DFT results

hexagonal ordered NbS0.5Se1.5 (P-6m2), neutral interstitial N, supercell size: 36 atoms, reference: pure elements by r²SCAN+D3(BJ) => energy of formation 0.90 eV
orthorhombic La2Cu2O5 (Pbam), Cd substitutional on Cu, 1/8 substitution by r²SCAN+rVV10 => mean density of states in a window of roughly ±0.4 eV centred on E_F 0.218 states/eV per atom